First-principles data

## triclinic Ni7PdSi8 (nickel palladium silicide) [P-1, triclinic], dilute Co solute
GGA-PBEsol results
E_sol(Co_Pd): -1.41 eV
E_sol(Co_Pd) at the solubility limit: 0.21 eV
volume change per Co atom substituting for Pd: -6.7 Å³